{"formula": "CH3CH2CH2/t-MoSi2(112) (Si-terminated)", "xc": "rev-vdW-DF2", "shortest bond from adsorbate C to surface Si [Å]": 1.92, "C-C bond length within the adsorbate [Å]": 1.53}
{"formula": "Si0.5Ge0.5(001) 2×1, H-covered, strained to Si, −2.0%", "case": "reaction Si3H8(g) + H* → SiH3* + Si2H6(g) (exchange with a surface group; the molecule's Si atom gives one of its own H atoms to the leaving group, and takes the surface's) at a surface Si atom, 2.36 nm² cell", "xc": "transition-state theory on r2SCAN+rVV10", "remark": "not checked against measurements; a higher saddle may lie on the way; one random arrangement of the alloy", "log10 of the rate of crossing the barrier in s⁻¹ (from the gas at 1 Torr, per free site, 400 °C)": -10.5, "log10 of the rate of crossing the barrier in s⁻¹ (from the gas at 1 Torr, per free site, 600 °C)": -7.7, "log10 of the rate of crossing the barrier in s⁻¹ (from the gas at 1 Torr, per free site, 800 °C)": -6.0, "log10 of the rate of crossing the barrier in s⁻¹ (from the gas at 1 Torr, per free site, 1000 °C)": -4.7, "log10 of the rate constant of crossing the barrier in s⁻¹ (from the adsorbed state, 400 °C)": -1.5, "log10 of the rate constant of crossing the barrier in s⁻¹ (from the adsorbed state, 600 °C)": 1.8}
{"formula": "amorphous Al2O3 with 7.2 OH per nm²", "case": "reaction O-H* + HfCl4 → O-HfCl3* + HCl at a full inhibitor layer of aniline (bound by aniline + OH* → C6H6N* + H2O; 4.5 per nm²), 1.11 nm² cell", "xc": "rev-vdW-DF2//r2SCAN+rVV10", "remark": "not checked against measurements; from a constrained structure, not a true saddle; one patch of a glass that a learned potential made; other bonds change too; the slab has a lower form", "transition-state energy (relative to the separated reactants) [eV]": 4.79, "activation barrier (from the adsorbed state) [eV]": 5.10, "shift of the transition-state energy by the inhibitor (inhibited less uninhibited surface, each at its best site) [eV]": 6.12}
{"formula": "gaseous SnCl3(OMe)", "xc": "PBE0-D3(BJ)", "dipole moment [D]": 1.49, "HOMO energy [eV]": -8.74, "computed HOMO-LUMO gap [eV]": 5.98, "zero-point energy [kJ/mol]": 118.9, "standard entropy at 298 K [J/(mol K)]": 418, "harmonic wavenumber of the strongest infrared band [cm-1]": 1086}
{"formula": "a free-standing (100) film of 6 cation layers cut from polar orthorhombic (Pca21) ZrO2", "case": "polar axis c, at -1.5% biaxial strain, bare", "xc": "r2SCAN+rVV10", "remark": "not checked against measurements", "mean bond length of O bound to 2 cations (at the surface) [Å]": 2.01, "mean Bader charge of O bound to 2 cations (at the surface) [e]": -1.27, "mean bond length of O bound to 3 cations (at the surface) [Å]": 2.08, "mean Bader charge of O bound to 3 cations (at the surface) [e]": -1.31, "mean bond length of O bound to 4 cations (at the surface) [Å]": 2.23, "mean Bader charge of O bound to 4 cations (at the surface) [e]": -1.35}
{"formula": "pristine (111) facet of Cu", "case": "ordered monolayer of the carboxylic acid C13H10O2 (R-COOH → RCOO* + ½ H2, R = biphenyl-4-yl)", "xc": "optB88-vdW on rev-vdW-DF2 geometries", "remark": "not checked against measurements; a small difference, which magnifies errors", "reaction energy per added molecule (on going from 3.64 to 4.55 per nm², negative if favourable) [eV]": -2.1, "reaction energy per added molecule (on going from 4.55 to 5.21 per nm², negative if favourable) [eV]": -0.6}
{"formula": "gaseous ScBr2(NH2)", "case": "name: amidodibromoscandium", "xc": "ωB97M-V without VV10//ωB97X-D3(BJ)", "dipole moment [D]": 2.74}
{"formula": "fragmentation of a free LuCl molecule into Lu⁺ + Cl⁻ by inelastic electron scattering", "xc": "CCSD(T)//ωB97X-D3(BJ)", "remark": "not checked against measurements", "thermochemical threshold energy at 0 K [eV]": 7.34}
{"formula": "V_O in amorphous In-Ga-Zn-O (In:Ga:Zn = 2:1:2 at. ratio)", "xc": "HISS", "remark": "a learned potential made the glass; not checked against measurements", "standard deviation over samples of the transition level (+2/0, between each charge's most stable site) [eV]": 0.14}
{"formula": "interstitial O2 molecule in amorphous In-Ga-Zn oxide (In:Ga:Zn = 1:3:2)", "case": "Fermi level at the conduction band minimum, against O2 gas", "xc": "HISS", "remark": "a learned potential made the glass; not checked against measurements, and a related check on crystals missed; without dispersion", "standard deviation over sites beside voids of the formation energy (charge 0) [eV]": 0.32, "standard deviation over sites beside voids of the formation energy (charge -1) [eV]": 0.24, "standard deviation over sites beside voids of the formation energy (charge -2) [eV]": 0.36}
{"formula": "CN overlayer on RhAl(110) with both Al and Rh exposed", "case": "1.01 nm² cell", "xc": "optB88-vdW//rev-vdW-DF2", "remark": "not checked against measurements; may be far too high, as forms that rebuild the surface were set aside", "mean formation energy per adsorbate (11.9 per nm², against CH4(g), NH3(g) and H2(g)) [eV]": 3.08, "mean formation energy per adsorbate (13.8 per nm², against CH4(g), NH3(g) and H2(g)) [eV]": 3.54}
{"formula": "adsorbate-free Si(100) with buckled Si-Si dimers in a p(2×2) arrangement", "case": "C atom (in C3H9OSi; bonded to 3 H and Si; one of 3 alike) of reacted SiMe3(OMe) (split into C3H9OSi (on Si) and CH3 (on Si)), coverage 0.85 per nm²", "xc": "r2SCAN ΔSCF on r2SCAN+rVV10 geometries", "remark": "not checked against measurements; other products may be lower", "core-level C 1s binding-energy shift (relative to C bonded to 3 H and Si in gaseous SiMe3(OMe)) [eV]": -0.68, "initial-state part of the C 1s shift (relative to C bonded to 3 H and Si in gaseous SiMe3(OMe)) [eV]": 0.82, "final-state (screening) part of the C 1s shift (relative to C bonded to 3 H and Si in gaseous SiMe3(OMe)) [eV]": -1.50}
{"formula": "Y-substituted wurtzite AlN (16.7% cation-site substitution)", "case": "(0001) film at -2% biaxial strain, one quasi-random Al40Y8N48 cell, uniform polarization reversal through the layered hexagonal structure", "xc": "DFT (PBEsol)", "remark": "not checked against measurements", "switching barrier [meV per formula unit]": 494.2, "energy of the reversed state relative to the start, with the dopants left in place [meV per formula unit]": 6.5}
{"formula": "gas-phase ion-pair formation e⁻ + SiEt4 → SiEt3⁺ + C2H5⁻ + e⁻", "xc": "PBE0-D3(BJ)//ωB97X-D3(BJ)", "remark": "not checked against measurements", "thermochemical threshold energy at 0 K [eV]": 9.98}
{"formula": "MgO (magnesium oxide)", "sg": "Fm-3m, No. 225", "case": "Ge at the Mg position", "xc": "HSE06 hybrid DFT", "distance from the Ge atom to its nearest neighbour, O (charge +2) [Å]": 1.93, "displacement of the Ge atom from the lattice site (charge +2) [Å]": 0.01}
{"formula": "dissociative (e,2e) reaction of gas-phase VH leading to H⁺ and atomic V", "xc": "PBE0-D3(BJ)//ωB97X-D3(BJ)", "remark": "not checked against measurements; a ground state's spin is unsure", "thermochemical threshold energy at 0 K [eV]": 16.47}
{"formula": "initial intermediate in aqueous-phase Ge–O bond breaking by HBr in the Ge(OH)3–OGe(OH)3 cluster model of GeO2", "case": "3 further explicit waters, etchant at 1 mol/L, its parts already together, associative path; at this point: adduct", "xc": "B3LYP-D4/C-PCM", "Ge-O distance (bond to the leaving group) [Å]": 1.834, "Ge-Br distance (new bond) [Å]": 2.740, "angle between the new bond and the bond to the leaving group [degrees]": 179}
{"formula": "the gas-phase insertion MoF6 + SiCl2 → Mo(SiCl2F)F5", "xc": "PBE0-D3(BJ)//ωB97X-D3(BJ)", "remark": "the same calculation in ωB97M-V missed its lab check on activation energies", "activation enthalpy at 298 K (from separated reactants, singlet path) [kJ/mol]": 30.3}
{"formula": "the aqueous cleavage of the Si-N bond of Si(NH2)2F-NHSiH3 (a cluster model of silicon nitride) by HCl", "case": "3 further explicit waters, etchant at 1 mol/L, its parts already together, associative path", "xc": "LC-ωPBE-D3(BJ)/SMD//B3LYP-D4", "remark": "this method missed its lab check; probably overstates the barrier, as another protonated group would leave first; ωB97M-V's Si-N barriers are far below those from measured etch rates", "Gibbs energy barrier at 25 °C (largest rise from the reactants or any minimum reached first, even off the path) [kJ/mol]": 121.7, "log10 of the Eyring rate per bond in s⁻¹ (25 °C, 1 mol/L of preassociated etchant)": -8.5}
{"formula": "dissociative electron attachment to gas-phase MoI producing Mo⁻ and I", "xc": "B2GP-PLYP-D3(BJ)//ωB97X-D3(BJ)", "remark": "not checked against measurements; includes a large, rough spin-orbit shift", "thermochemical threshold energy at 0 K [eV]": 2.17}
{"formula": "Ag at the Σ13 (510)[001] symmetric tilt grain boundary in bcc Mo", "case": "most stable site, one solute atom per 0.76 nm²", "xc": "r2SCAN meta-GGA", "shortest Ag-Mo distance from the solute [Å]": 2.93, "Bader charge of the Ag solute [e]": -0.47, "Voronoi volume of the Ag solute [Å³]": 19.7}
{"formula": "N_S point defect in suspended monolayer GaS", "xc": "r2SCAN+rVV10", "remark": "such values missed their lab check", "transition level above valence band (+1/0) [eV]": -0.04, "transition level below conduction band (+1/0) [eV]": 2.85, "transition level relative to the vacuum level (+1/0) [eV]": -6.54, "transition level above valence band (0/-1) [eV]": 1.23, "transition level below conduction band (0/-1) [eV]": 1.58, "transition level relative to the vacuum level (0/-1) [eV]": -5.27}
{"formula": "beta-silicon nitride", "case": "Al at the Si position, charge 0, spin 1/2, about Cs symmetry, nucleus: Si with 4 N at 1.72 to 1.74 Å, 4.31 Å from the atom with the most spin, mean of 2 alike", "xc": "HSE06 hybrid DFT", "remark": "the isotropic part lacks core polarization", "principal ²⁹Si hyperfine value (smallest in size) [MHz]": 0.96, "principal ²⁹Si hyperfine value (middle in size) [MHz]": 1.37, "principal ²⁹Si hyperfine value (largest in size) [MHz]": 1.47}
{"formula": "silicon dangling bond back-bonded to three oxygen atoms near the interface of SiO2 with Si0.5Ge0.5(001) coherently strained to Si", "case": "3.2 Å into the amorphous SiO2 from interface 2, Fermi level at the VBM of Si0.5Ge0.5, against H2 molecules", "xc": "HSE06 hybrid DFT", "remark": "one site in one model; not checked against measurements", "formation energy from the H-passivated site (charge +1) [eV]": 2.41, "formation energy from the H-passivated site (charge 0) [eV]": 1.97, "formation energy from the H-passivated site (charge -1) [eV]": 2.93}